formula	symmetry	experiment	functional	remark	result
CaF$_{4}$Mg	P4/mmm	-	rSCAN	-	direction-averaged hole mass m$_{h}$ (harmonic mean) 1.960 m₀
CoCuS$_{2}$	R-3m	-	PBEsol+U	-	direction-averaged hole mass m$_{h}$ (harmonic mean) 0.613 m₀
Ga$_{2}$Se$_{5}$	C2/m	-	DFT-LDA	-	direction-averaged hole mass m$_{h}$ (harmonic mean) 0.679 m₀
BiO$_{2}$SeY	Cmcm	-	r2SCAN+rVV10	-	direction-averaged hole mass m$_{h}$ (harmonic mean) 0.628 m₀; energy relative to the composition-weighted average of Bi$_{2}$O$_{2}$Se and Y$_{2}$O$_{2}$Se in their I4/mmm forms 8.756 meV atom⁻¹
P$_{2}$SiZn	C2	P2SiZn (I-42d): hole mass = 0.4 m_e (300 K, Hall effect)	r2SCAN meta-GGA	-	direction-averaged hole mass m$_{h}$ (harmonic mean) 0.291 m₀; polycrystalline shear modulus in the Voigt-Reuss-Hill approximation 58.89 GPa; VRH-averaged elastic modulus E 146.3 GPa; Hill-averaged Poisson ratio 0.242; aggregate compressional wave velocity V$_{P}$ 7.115 km s⁻¹; transverse acoustic velocity v$_{T}$ in polycrystalline form 4.149 km s⁻¹
Po$_{2}$SSeZn$_{4}$	I-42m	-	HSE06 hybrid DFT	-	direction-averaged hole mass m$_{h}$ (harmonic mean) 0.175 m₀
S$_{9}$SeSn$_{4}$Ti	Cm	-	r2SCAN+D3(BJ)	-	direction-averaged hole mass m$_{h}$ (harmonic mean) 0.932 m₀
As$_{4}$Cd$_{2}$MgO$_{4}$Y$_{4}$Zn	I-42m	-	MS-PBEl	-	direction-averaged hole mass m$_{h}$ (harmonic mean) 0.389 m₀
Sr3MgC8	Cm	-	DFT (PBEsol)	doubtful	direction-averaged hole mass m$_{h}$ (harmonic mean) 6.749 m₀
GePbS$_{4}$SeSn$_{4}$Te	Cm	-	r2SCAN meta-GGA	-	direction-averaged hole mass m$_{h}$ (harmonic mean) 0.281 m₀
Ba$_{4}$SSe$_{3}$	R-3m	-	r2SCAN meta-GGA	-	direction-averaged hole mass m$_{h}$ (harmonic mean) 0.568 m₀
AsCdCs	P4/nmm	-	r2SCAN+rVV10	-	direction-averaged hole mass m$_{h}$ (harmonic mean) 0.445 m₀